{"formula": "LaAgPb", "sg": "P63mc", "xc": "DFT-HSE06", "computed band gap [eV]": 0.00}
{"formula": "TaVTe3", "sg": "C2/m", "xc": "r²SCAN+rVV10", "largest spin moment within a sphere [μB]": 1.04}
{"formula": "ScTiSnC", "sg": "P-3m1", "xc": "DFT-r2SCAN", "unscreened plasma energy of free electrons [eV]": 3.68, "least unscreened plasma energy over polarisations [eV]": 1.83, "lowest plasmon [eV]": 14.87, "sunlight absorbed by an opaque piece [%]": 47, "daylight through a 10 nm film [%]": 26, "width of hyperbolic range [eV]": 0.00}
{"formula": "TiTaPt2", "sg": "P4/mmm", "xc": "DFT-r2SCAN", "volume [Å³/atom]": 15.8}